Computed values

| Crystal | Case | Theory | Remark | ΔE_seg (bulk Rh substitutional reference, negative = exothermic segregation) [eV] |
|---|---|---|---|---|
| S at the coincidence heterointerface of Rh(111) on Si-terminated 3C-SiC(111) | solute on an Rh site 2.6 Å from the interface, one per 0.75 nm², 4:3 cell match, 30° rotation, SiC strain 0.7% and 0.7% | r²SCAN | not checked against measurements; an idealized interface, with no sites tried inside the SiC | -0.72 |